Calculated properties

## non-crystalline In-Ga oxide of metal composition In:Ga = 1:1, O atom (bonded to 4 In; 2.59 Å from the defect) at interstitial H (charge -1; as H on metal; nearest metals Ga at 1.7 Å, In at 1.9 Å, Ga at 2.9 Å, Ga at 3.0 Å and In at 3.5 Å)
r2SCAN meta-GGA results
remark: such values missed their lab check; a learned potential made the glass; usually not the lowest form at this charge
quadrupole coupling C_Q of ¹⁷O: 3.25 MHz
field-gradient asymmetry η: 0.10

## non-crystalline In-Zn oxide of metal composition In:Zn = 1:5, Zn atom (with a share of the trapped electrons; neighbours O at 2.01, 2.07 and 2.09 Å; nearest metal Zn at 2.61 Å; 1.6 Å from the defect) at an O vacancy (charge 0; the missing O was bonded to 4 Zn; nearest metals Zn at 1.6 Å, Zn at 1.7 Å, Zn at 1.8 Å, Zn at 2.0 Å and Zn at 3.4 Å)
HSE06 ΔSCF on r2SCAN geometries results
remark: not checked against measurements; a learned potential made the glass
core-level Zn 2p binding-energy shift (relative to its element's mean in the defect-free film): 0.20 eV

## Mo2C (dimolybdenum carbide) [Pbcn], Si_i defect
r2SCAN meta-GGA results
Bader charge of Si: 0.46 e
magnetic moment of Si: 0 μB
relaxation volume: 13.7 Å³
shortest Si-C distance: 2.02 Å
shortest Si-Mo distance: 2.29 Å

## conversion of adsorbed Mo(acac)3 into adsorbed Mo(CH3C(O)CC(CH3)O)(acac)2 plus adsorbed H on Mo(110) covered beforehand with 9.1 O per nm², 1.75 nm² cell, acac: acetylacetonate
RPBE//rev-vdW-DF2 results
remark: the barrier may be too high, as the path starts above the reactants' lowest state
energy of the transition state relative to the gas-phase reactant: 1.29 eV
energy of the transition state less that on the clean surface, both relative to the gas: 2.65 eV

## non-crystalline In-Ga oxide of metal composition In:Ga = 1:5, O atom (bonded to 3 Ga; 3.07 Å from the defect) at interstitial H (charge -1; as a hydroxyl; nearest metals Ga at 2.4 Å, Ga at 2.6 Å, Ga at 2.7 Å, Ga at 2.7 Å and Ga at 2.8 Å)
LAK on r2SCAN geometries results
remark: such values missed their lab check; a learned potential made the glass; metals trap two of the electrons, and in HSE06 such forms are almost never as stable as charge +1
quadrupole coupling C_Q of ¹⁷O: 4.71 MHz

## amorphous oxide with a metal composition of In:Ga:Zn = 3:1:2, O atom (neighbours Zn at 1.94 Å (which has 4 O), In at 2.16 Å (6 O), In at 2.33 Å (6 O), In at 2.34 Å (5 O)), quenched structure 7, no defects, broadening of 1 eV, energy axis shifted so the ZnO peak matches experiment
LAK with a full core hole on r2SCAN geometries results
remark: such values missed their lab check; a learned potential made the glass
onset of the O K-edge absorption (where the cross-section reaches 0.25 Mb): 531.57 eV
centroid of the O K-edge absorption (over 528 to 548 eV): 538.03 eV
peak energy of the O K-edge absorption (1st of 2 peaks): 533.4 eV
peak energy of the O K-edge absorption (2nd of 2 peaks): 536.9 eV

## adsorbed CH3C5H4 layer on rhodium (100), lateral cell area: 1.16 nm²
r2SCAN+rVV10//rev-vdW-DF2 results
remark: not checked against measurements; a forced packing, past saturation
mean formation energy per adsorbate (4.3 per nm², against CH4(g) and H2(g)): 5.73 eV

## amorphous In-Ga-Zn oxide (In:Ga:Zn = 1:3:6), In atom (bonded to 5 O; to 6 O without the defect; 2.45 Å from the defect) at an O vacancy (charge 0; the missing O was bonded to 3 In and 1 Zn; nearest metals In at 2.0 Å, Zn at 2.4 Å, In at 2.5 Å, In at 2.5 Å and In at 3.0 Å)
LAK on r2SCAN geometries results
remark: such values missed their lab check, which had only other elements; a learned potential made the glass; it may ionize in a larger cell
quadrupole coupling C_Q of ¹¹⁵In: -192 MHz

## elementary step Ir(CH2CHCH2)(CO)3* → Ir(CO)3* + CH2CHCH2* over Ir(211) in the presence of 7.7 preadsorbed NH species per nm², lateral cell area: 1.82 nm²
RPBE//rev-vdW-DF2 results
remark: an adsorbed state may be short-lived; it may split as it lands; the barrier may be far too high, as the path may not begin at the reactant's lowest pose
activation barrier from the adsorbed reactant: 1.44 eV

## metal-insulator-metal stack (amorphous SiO2, Ru(0001) electrodes, O excess of 1.1 atoms/nm²), Si atom (bonded to 3 O at 1.61 to 1.67 Å and 1 Si at 2.51 Å; 1.2 Å from the defect's centre; 3.5 Å into the amorphous SiO2 from the electrode's outer plane) at an O vacancy (3.8 Å into the amorphous SiO2 from the electrode's outer plane) in a stack
PBEsol ΔSCF on r2SCAN geometries results
remark: atoms' shifts narrowly missed their lab check; one small model of the interface; the frozen core made Si's shifts 12% too large in test molecules
core-level Si 2p binding-energy shift (relative to the same atom without the defect): -0.79 eV
initial-state part of the Si 2p shift (relative to the same atom without the defect): -0.36 eV
final-state (screening) part of the Si 2p shift (relative to the same atom without the defect): -0.43 eV

## pristine copper (111) substrate, C atom (bonded to N and 3 C) of intact adsorbed tBuNH2, 1.14 nm⁻² coverage
r2SCAN on r2SCAN+rVV10 geometries results
Bader charge of C (ground state): 0.38 e

## hydroxylated α-Al2O3(0001), with 15.3 bridging OH per nm², band of the C-C stretch of CH3 bonded to C (mixed with the rock of CH3 bonded to C; one mode per cell) at the reacting site after the step O-H* + Ru(EtCp)2 → O-Ru(EtCp)* + EtCpH, 1.4 nm² cell
r2SCAN+rVV10 results
remark: the product may have lower forms
mean length of the stretching bonds: 1.524 Å
Cartesian force constant between the bond's two atoms (along the bond): 18.4 eV/Å²
share of the named motion in the band: 38 %

## the gas-phase protolysis Ni(CH2CHCH2)Cp + HBr → Ni(CH2CHCH2)Br + CpH
PW6B95-D3(BJ)//ωB97X-D3(BJ) results
remark: the same calculation in ωB97M-V missed its lab check on activation energies
activation enthalpy at 298 K (from separated reactants, singlet path): 42.5 kJ/mol

## amorphous oxide with a metal composition of In:Ga:Zn = 5:1:3, O atom (of those within 4 Å) whose 1s level changes most at an O vacancy (charge 0)
r2SCAN meta-GGA results
remark: such values missed their lab check; a learned potential made the glass; some sites may ionize in a larger cell; some sites aren't minima in HSE06
size of the quadrupole coupling C_Q of ¹⁷O (mean over 21 sites): 4.14 MHz
size of the quadrupole coupling C_Q of ¹⁷O (lowest of 21 sites): 1.86 MHz
size of the quadrupole coupling C_Q of ¹⁷O (highest of 21 sites): 6.33 MHz
scatter (1σ) of the size of the quadrupole coupling C_Q of ¹⁷O (over 21 sites): 1.21 MHz
size of the quadrupole coupling C_Q of ¹⁷O (mean over the 6 sites where it's bonded to 2 In and 1 Ga): 4.88 MHz
size of the quadrupole coupling C_Q of ¹⁷O (mean over the 5 sites where it's bonded to 3 In and 1 Zn): 3.57 MHz

## CH3CHCHC adsorbed on Al/Cu-terminated θ-CuAl2(101)
rev-vdW-DF2 results
remark: this method missed its lab check
formation energy (against CH4(g) and H2(g)): 4.31 eV

## β-Si3N4 (0001) surface without adsorbates, B atom (in B2H5; bonded to 3 H and B, and to N of the surface; B-B 1.85 Å, B-surface N 1.54 Å) of reacted B2H6 (split into B2H5 (on N and Si) and H (on Si)), 0.67 nm⁻² coverage
PBEsol ΔSCF on r2SCAN+rVV10 geometries results
remark: its lab check passed, but had no case like this; the surface is metastable, as it has a lower form; other products may be lower
core-level B 1s binding energy (from the vacuum level of the adsorbate-free surface, calibrated to one measured line): 196.71 eV

## vapor-phase conversion of Al(CH3)2Cl and TiCl4 into Al(CH3)Cl2 and Ti(CH3)Cl3 by exchange of ligands
transition-state theory with Eckart tunneling on PW6B95-D3(BJ)//ωB97X-D3(BJ) results
remark: not checked against measurements; part of the path wasn't followed, so the barrier may be higher; overstated, as the saddle lies below the reactants
log10 of the rate constant in cm³ molecule⁻¹ s⁻¹ (100 °C, high-pressure limit): -14.3
log10 of the rate constant in cm³ molecule⁻¹ s⁻¹ (200 °C, high-pressure limit): -14.4
log10 of the rate constant in cm³ molecule⁻¹ s⁻¹ (300 °C, high-pressure limit): -14.4
log10 of the rate constant in cm³ molecule⁻¹ s⁻¹ (400 °C, high-pressure limit): -14.4

## fluorinated m-HfO2(001) with 7.6 bridging F/nm², surface Hf atom (bonded to 4 O and 2 F, and to Cl of the adsorbate; 1.1 Å below the adsorbate-free surface's top heavy atom) beside intact adsorbed ZrCl4, 0.95 nm⁻² coverage
HSE06 ΔSCF on r2SCAN+rVV10 geometries results
remark: its lab check passed, but had no case like this; one of several forms of this termination; the surface is metastable, as it has a lower form; its calibration, in a metal, may not carry over; less sure for a transition metal in a compound
core-level Hf 4f7/2 binding energy (from the vacuum level of the adsorbate-free surface, calibrated to one measured line): 23.06 eV

## bare GeO2(110) in the rutile structure, ordered monolayer of the sulfonic acid C6H6O3S (R-SO3H → RSO3* + H*, R = phenyl, H* on a surface anion)
BEEF-vdW on rev-vdW-DF2 geometries results
remark: this kind of calculation missed its lab check; sensitive to the slab's thickness; at one density or more, not every molecule is bonded to the surface; at one density or more, protons moved, so the layer isn't quite the equation's product
packing density with the lowest energy per molecule (out of 2.8, 3.74 and 4.2): 2.80 molecules/nm²

## V_N–O complex near the Si3N4/polar GaN interface, 1.2 Å into amorphous Si3N4 from interface 1 (Ga face, (0001), of GaN)
HSE06 hybrid DFT results
remark: one site in one model; not checked against measurements
binding energy (positive if bound) relative to a free O atom (charge +1 before and after): 8.70 eV
binding energy (positive if bound) relative to a free O atom (Fermi level at the VBM of GaN): 6.99 eV
binding energy (positive if bound) relative to a free O atom (Fermi level at mid-gap of GaN): 8.70 eV
binding energy (positive if bound) relative to a free O atom (Fermi level at the CBM of GaN): 7.89 eV

## reaction PH* → H* + P* on Al/Cu-terminated η2-CuAl(001) (axes b < c < a)
RPBE//rev-vdW-DF2 results
activation barrier from the adsorbed reactant: 0.59 eV

## Hf–O bond cleavage in Hf(OH)3-OHf(OH)3 (a cluster model of HfO2) by HF in aqueous solution, 3 additional explicit water molecules, 1 M etchant, alternative to the lowest pathway found, incoming group binds to the metal first
ωB97M-V/SMD//B3LYP-D4 results
remark: this method missed its lab check; the metal has fewer neighbors than in many solids, so may react far more easily than its film; the metal may hold too few waters; ωB97M-V's barriers on metals are below measured ones; forms with a further bridge, which can be much lower, were left out
Gibbs energy barrier at 25 °C (largest rise from the reactants or any minimum reached first): 58.2 kJ/mol

## non-crystalline In-Zn oxide of metal composition In:Zn = 5:1, O atom (bonded to 3 In; 3.30 Å from the defect) at an O vacancy holding one H (charge -1; as H on metal; the missing O was bonded to 3 In; nearest metals In at 1.7 Å, In at 1.9 Å, In at 2.3 Å, Zn at 3.0 Å and In at 3.8 Å)
LAK on r2SCAN geometries results
remark: such values missed their lab check; a learned potential made the glass; it may ionize in a larger cell; metals trap two of the electrons, and in HSE06 such forms are almost never as stable as charge +1; the sign means little, as η is near 1
quadrupole coupling C_Q of ¹⁷O: -4.32 MHz

## the gas-phase protolysis SiH2Cl2 + PH3 → PH2SiH2Cl + HCl
ωB97X-D3(BJ) results
Si-P distance (new bond in the first product): 2.23 Å
Si-P Mayer bond order (new bond in the first product): 1.08
Hirshfeld charge on the Si in the first product: 0.28 e
H-Cl distance (new bond in the second product): 1.28 Å
H-Cl Mayer bond order (new bond in the second product): 0.99

## rhombohedral BTO, P_O defect, chemical potentials referenced to the elemental phases
HSE06 hybrid DFT results
remark: an unsure finite-size correction; not checked against measurements
formation energy with Fermi level at valence band top (charge +7): -10.47 eV

## wurtzite zinc oxide, Cu_Zn–Ga_Zn pair, charge +1, spin 1/2, about C1 symmetry, nucleus: Cu with 4 O at 1.91 to 2.20 Å, part of the defect and with the most spin
DD-PBE0 on HSE06 geometries results
remark: not checked against measurements
quadrupole coupling eQVzz/h of ⁶³Cu: 121 MHz

## theta-tantalum nitride [P-6m2], diffusion of Ta-site Sn via Ta vacancies, path: the lowest for long-range travel
r2SCAN meta-GGA results
remark: a rival form or path lies close; not checked against measurements
migration volume (positive if pressure raises the barrier): 2.6 Å³
slope of the migration barrier with tensile biaxial strain in the (001) plane: -121 meV/%
slope of the migration barrier with tensile strain under uniaxial stress along [100] (minimum over orientations): -112 meV/%
slope of the migration barrier with tensile strain under uniaxial stress along [100] (maximum over orientations): 68 meV/%

## freestanding (-111)-oriented monoclinic Hf0.5Zr0.5O2 (P21/c) thin film with a thickness of 6 cation layers, Hf and Zr in alternate planes, with 2 H2O taken up on each face, doped with 1 Ti for Hf per 44 Å² cell, dopants in the second cation layer at the face with the higher vacuum level before doping
r2SCAN+rVV10 results
remark: this method missed its lab check
segregation energy from the film's middle (negative if favorable): -0.016 eV per Ti

## 4H-silicon carbide, Ti_Si–H_i pair, Si_k site, net magnetic moment 0 μB when the charge is +1 and 1 μB when it is 0
HSE06 hybrid DFT results
remark: one charge is never the lowest (negative U)
transition level above valence band (+1/0): 2.10 eV
transition level below conduction band (+1/0): 1.04 eV

## GaN(0001) with an Cl to top-Ga ratio of 3:4, one impact of a neutral 25 eV Ar atom, along the normal, straight-in line passing 1.42 Å from Cl (z = +1.8 Å) and 0.16 Å from Ga (z = −0.1 Å), z from the top, slab at 0 K
r2SCAN molecular dynamics results
remark: one trajectory, not a mean
greatest depth of the Ar (below the host's highest atom, negative above it): -1.02 Å
closest approach of the projectile to any Cl atom: 1.91 Å
closest approach of the projectile to any Ga atom: 1.78 Å
closest approach of the projectile to any N atom: 2.08 Å
greatest recoil energy of any of the slab's N atoms: 0.94 eV
greatest recoil energy of any of the slab's Ga atoms: 3.11 eV

## MoSi2 [I4/mmm], free-standing 2.94 nm thick (110) film, 13 atomic layers, with 5.6 N atoms/nm² adsorbed in an ordered layer on the top face
PBEsol on rescaled r2SCAN geometries results
remark: not checked against measurements
adsorption energy per N atom (against ½ N2, negative if bound, without zero-point energy): -0.63 eV

## non-crystalline In-Ga oxide of metal composition In:Ga = 1:2, 48 Ga atoms, no defects, quench #4
r2SCAN with semicore states results
remark: such values missed their lab check; a learned potential made the glass
mean size of the quadrupole coupling C_Q of ⁷¹Ga (over all): 18.2 MHz
mean size of the quadrupole coupling C_Q of ⁷¹Ga (over the 26 bonded to 4 O): 20.1 MHz
mean size of the quadrupole coupling C_Q of ⁷¹Ga (over the 19 bonded to 5 O): 16.8 MHz
mean size of the quadrupole coupling C_Q of ⁷¹Ga (over the 3 bonded to 6 O): 10.1 MHz